Simulation summary

beta-K3AlF6 [I4/m] / r2SCAN+D4 / theoretical bandgap 7.7 eV